First-principles data

Formula	Symmetry	System	Functional	Lattice thermal conductivity along the c axis at room temperature (BTE, r2SCAN) [W/(m K)]
SnSeS	P-3m1	temperature: 300	r2SCAN+rVV10	0.89
CaPb2SnTe4	R-3m	temperature: 300	r2SCAN meta-GGA	0.62